Simulation summary

crystal & system & theory & remark & result \\
\hline
alpha-quartz SiO$_2$ & S$_\text{O}$-H$_\text{i}$ pair, charge state +1 & r²SCAN & - & Bader partial charge q on one oxygen atom lying 3.3 Å from the defect center -1.61 e; average partial charge from Bader analysis of 2 oxygen atoms 3.4 Å away from the defect center -1.62 e; Bader partial charge q on one oxygen atom lying 3.5 Å from the defect center -1.61 e; Bader partial charge q on one oxygen atom lying 3.6 Å from the defect center -1.62 e; Bader partial charge q on one silicon atom lying 3.7 Å from the defect center 3.23 e \\
clean monoclinic HfO$_2$($\bar{1}$11) surface & surface O atom (bonded to H and 2 Hf; 0.1 Å above the adsorbate-free surface's top heavy atom) beside reacted HCOOH (split into CHO2 (on Hf) and H (on O)), 0.76 nm⁻² coverage & r²SCAN on r²SCAN+rVV10 geometries & other products may be lower & Q$_{Bader}$ of O (ground state) -1.31 e; Bader charge on O in the core-hole state, including the charge of the hole -0.81 e \\